When Bi₆SeS₅Te₃ [Cm] is calculated with HSE06+D3, the crystal density is 7.138 g/cc, the mean distance to the closest neighbouring atom is 2.888 Å, the a-axis length is 7.155 Å, the lattice constant b is 12.40 Å, the c-axis lattice parameter is 10.12 Å and the conventional unit cell angle β is 103.6 °.
When an In-on-Al substitution in Ga₅AlP₂Sb₄ [P3m1] (substitution level 1/4) is calculated with DFT-LDA (remark: doubtful: it includes the strain energy of another functional's geometry), the ΔE_sub is 0.45 eV.
When PdPt₂Pb₇ [Fmm2] is calculated with GGA-PBEsol, the mean atomic volume is 24.7 A^3/atom.
When a (100)-oriented WNiAl surface [Cmmm] (t_film = 8.1 Å) is calculated with r2SCAN meta-GGA, the mean distance to the closest neighbouring atom is 2.457 Å, the film thickness t from the outermost nuclear positions is 6.210 Å and the minimum interatomic distance is 2.364 Å.
We ran SevenNet-0 (machine-learned potential) on Fe₃CoNi [P4mm] and found that its modulus of rigidity (Hill average) is 42.09 GPa, its E_VRH is 115.6 GPa, its stiffness matrix element C11 is 251.6 GPa, its stiffness matrix element C12 is 55.03 GPa, its stiffness matrix element C13 is 142.0 GPa and its stiffness matrix element C33 is 194.8 GPa.
We ran r2SCAN meta-GGA on a P-on-Si substitution (site 2 of 2) in ordered Ba₀.₅Sr₀.₅MgSi [P4mm] (substitution level 1/16) and found that its a-axis length is 4.588 Å, its c-axis lattice parameter is 7.676 Å, its mean distance between the dopant and its 4 nearest neighbours is 2.770 Å and its relative change in volume per atom is -0.752 %.
We ran DFT-LDA on a neutral Zn vacancy in CrCo₂Zn₂ [I4/mmm] (25-atom host supercell, chemical potentials taken from the elemental phases) (remark: doubtful: it includes the strain energy of another functional's geometry) and found that its formation energy is 1.56 eV.
We ran HSE06 hybrid DFT on a (101)-oriented GdZnSn₂ surface [P4/nmm] (t_film = 11.9 Å) and found that its density of states within about 0.2 eV of the Fermi energy is 0.406 states/eV per atom, its spin polarization P close to the Fermi level is 8.45 % and its maximum atom-resolved spin moment is 7.177 Bohr magnetons.
When a 2D sheet of MgS₂C₂O₆F₆ [R3̄] (1 ML) is calculated with r2SCAN+D3(BJ), the ionization potential is 8.36 eV.
We ran rVV10 on NbReS₄ [P1̄] and found that its density of states within about 0.4 eV of the Fermi energy is 0.376 states/eV per atom, its modulus of rigidity (Hill average) is 23.73 GPa, its E_VRH is 61.25 GPa and its Poisson's ratio (Hill) is 0.290.
We ran LDA+U on a (101̄0)-oriented DyAgSn surface [P6₃mc] (t_film = 4.1 Å) and found that its WF is 4.39 eV.
When Sr substituting for Rb in RbK2IrH6 [Fm-3m] (1 in 4) is calculated with DD-RSH-CAM, the calculated ε(lowest unoccupied) − ε(highest occupied) is 0.000 eV.
We ran HSE03 on a (112̄0)-oriented slab of Zr₄CSb₂As (ca. 7 Å thick, outermost antimony exchanged for bismuth) and found that its density of states within about 0.2 eV of the Fermi energy is 0.551 states/eV per atom.
When a S-on-Se substitution (site 2 of 4) in GaPSe₄ [P1̄] (substitution level 1/24) is calculated with SCAN+rVV10 (remark: doubtful: it includes the strain energy of another functional's geometry), the ΔE_sub is -0.36 eV.
We ran r2SCAN meta-GGA on Sr₂Pd [I4/mmm] and found that its density of states within about 0.4 eV of the Fermi energy is 0.587 states/eV per atom.
When Sc₆PtBi₂ [P31m] is calculated with HISS, the density of states within about 0.4 eV of the Fermi energy is 0.783 states/eV per atom.